Calculations on zinc-blende HgSe (+1.5% (001) biaxial strain, out-of-plane dimension fixed) with DFT-r2SCAN yield a lowest optical phonon at the zone centre (negative if imaginary) of 104.9 cm⁻¹. Calculations on CsCl-type CsI [Pm-3m] (biaxial ε∥ = -3.6%, (110) plane) with DFT-PBEsol yield a lowest optical phonon at the zone centre (negative if imaginary) of 54.26 cm⁻¹, a mean electronic relative permittivity of 3.639 and a long-wavelength refractive index (mean over directions) of 1.908. As measured, unstrained CsI (Pm-3m) has an electronic permittivity of 3.09 (low temperature) and a refractive index of 1.7 (rounded value). With PET-OMat-S (machine-learned potential), we obtain for Pb2CGe [Cm] a lowest optical phonon at the zone centre (negative if imaginary) of 24.40 cm⁻¹. Calculations on Hf1 O6 Pb2 Ti1 [Pmm2] (biaxial ε∥ = +0.5%, (001) plane) with PET-MAD-S 1.6 (machine-learned potential) yield a lowest optical phonon at the zone centre (negative if imaginary) of -68.29 cm⁻¹. With DFT-PBE, we obtain for Ge1 Si5 Sn2 [Cm] a lowest optical phonon at the zone centre (negative if imaginary) of 64.89 cm⁻¹. Calculations on Al2 As1 P1 [P-4m2] (biaxial ε∥ = -2.4%, (001) plane) with DFT-PBE yield a lowest optical phonon at the zone centre (negative if imaginary) of 115.6 cm⁻¹ and a mean electronic relative permittivity of 8.794. Calculations on Co3 Fe2 Pd3 [R-3m] with SevenNet-0 (machine-learned potential) yield a lowest optical phonon at the zone centre (negative if imaginary) of 66.07 cm⁻¹. With DFT-PBEsol, we obtain for C8 Si7 Sn1 [P3m1] a lowest optical phonon at the zone centre (negative if imaginary) of 77.40 cm⁻¹, a mean electronic relative permittivity of 7.548, a long-wavelength refractive index (mean over directions) of 2.747 and a birefringence (extraordinary less ordinary index) of 0.092. With PET-OMat-S (machine-learned potential), we obtain for Cu1 K1 N2 V1 [P-4m2] a lowest optical phonon at the zone centre (negative if imaginary) of 79.91 cm⁻¹. Calculations on Sr2TiPbO6 [I4/m] with DFT-PBE yield a lowest optical phonon at the zone centre (negative if imaginary) of -81.56 cm⁻¹. Calculations on Nb1 P2 Ta1 [Imm2] with SevenNet-l3i5 (machine-learned potential) yield a lowest optical phonon at the zone centre (negative if imaginary) of 128.8 cm⁻¹. With DFT-PBEsol, we obtain for Al1 Bi2 Ga1 [P-4m2] (+4.5% shear, axes [100] and [001]) a lowest optical phonon at the zone centre (negative if imaginary) of 33.23 cm⁻¹. Calculations on Ge3 Si1 [P-3m1] with PET-OMAD-S (machine-learned potential) yield a lowest optical phonon at the zone centre (negative if imaginary) of 51.17 cm⁻¹. Calculations on Cu1 Nb1 O3 [R-3] with MACE-MPA-0+D3(BJ) (machine-learned potential) yield a lowest optical phonon at the zone centre (negative if imaginary) of 72.95 cm⁻¹. Calculations on C1 Hf1 [P63mc] (biaxial ε∥ = -0.5%, (0001) plane) with DFT-PBE yield a lowest optical phonon at the zone centre (negative if imaginary) of 68.99 cm⁻¹. Calculations on Al6 As1 P5 [C222] with GFN1-xTB (tight binding) yield a lowest optical phonon at the zone centre (negative if imaginary) of 93.85 cm⁻¹. With DFT-PBEsol, we obtain for cubic perovskite PbSnO3 a lowest optical phonon at the zone centre (negative if imaginary) of -114.2 cm⁻¹. With DFT-PBEsol, we obtain for As3 B4 Sb1 [Cm] (-3% (001) biaxial strain, out-of-plane dimension fixed) a lowest optical phonon at the zone centre (negative if imaginary) of 108.8 cm⁻¹. Calculations on Cd1 Cu2 Pb1 Te4 [I-42m] with PET-OMat-S (machine-learned potential) yield a lowest optical phonon at the zone centre (negative if imaginary) of 39.15 cm⁻¹. Calculations on Hf1 O2 Pb1 S1 [P4/mmm] (at 6 GPa) with DFT-PBEsol yield a lowest optical phonon at the zone centre (negative if imaginary) of -119.4 cm⁻¹. Calculations on Ge1 Si1 [I-4m2] (biaxial ε∥ = -2.4%, (001) plane) with GFN1-xTB (tight binding) yield a lowest optical phonon at the zone centre (negative if imaginary) of 69.09 cm⁻¹. With PET-OMat-S (machine-learned potential), we obtain for Mg2Zn4S3Te3 [P3m1] a lowest optical phonon at the zone centre (negative if imaginary) of 21.94 cm⁻¹. Calculations on Br1 Cd1 Hg1 P1 [Pmm2] with MACE-MPA-0 (machine-learned potential) yield a lowest optical phonon at the zone centre (negative if imaginary) of 46.66 cm⁻¹. Calculations on Cu4SbAs [P4mm] with PET-MAD-S 1.6 (machine-learned potential) yield a lowest optical phonon at the zone centre (negative if imaginary) of 52.85 cm⁻¹.